DFT results

Ta2GaC MAX phase (P63/mmc) was studied in PBEsol, where its 300 K lattice-scattering resistivity in the basal plane equals 13.76 uOhm cm, its phonon-limited resistivity along the c axis at 300 K equals 42.52 uOhm cm, its λep equals 0.385 and its electronic mean free path at T = 300 K equals 7.693 nm.
Within r²SCAN, HfWTi2C4 (R3m, no. 160) is found to have a V/N of 10.7 Å3/atom.
Within LDA, ScMoN3 (Pmc21, no. 26) (remark: doubtful: it includes the strain energy of another functional's geometry) is found to have an E_f of -1.12 eV per atom.
CsYBiH (P3m1, no. 156) (cell parameters taken from CsInBiH) was studied in r²SCAN, where its static k value equals 8.0.